Simulation summary

Calculations on Rh(COD)(Cp)(ads) → Rh(cyclo[CCH₂CH₂CHCHCH₂CH₂CH])(Cp)(ads) + H(ads) on Rh(100) (cod: 1,5-cyclooctadiene) with rev-vdW-DF2 (remark: this method missed its lab check; only an estimate, as no saddle converged) yield an activation barrier relative to the adsorbed reactant of 0.53 eV and a transition-state energy relative to the gas-phase reactant of -1.44 eV. With rev-vdW-DF2, we obtain for the reaction MoO2(acac)2* → MoO2(CH3C(O)CHC(CH2)O)(acac)* + H* on Mo(321) precovered with 5.4 CH3 per nm² (1.67 nm² cell, acac: acetylacetonate) (remark: this method missed its lab check on clean surfaces' barriers; the layer rearranges into a higher form than its reference, and a lower one may exist; a stray imaginary mode, so a lower structure may lie near; the search may have missed a lower arrangement of the layer) an activation barrier relative to the adsorbed reactant of 0.62 eV. Calculations on the reaction Ru(EtCp)(dmpd)* → Ru(EtCp)* + dmpd* on Ru(0001) precovered with 7.5 NH per nm² (1.59 nm² cell, dmpd: 2,4-dimethylpentadienyl) with r2SCAN+rVV10//rev-vdW-DF2 (remark: the same calculation in rev-vdW-DF2 missed its lab check on clean surfaces' barriers; the layer has a lower arrangement that the search missed; DFT didn't follow the whole path) yield an activation barrier relative to the adsorbed reactant of 1.79 eV and a transition-state energy relative to the gas-phase reactant of 0.67 eV.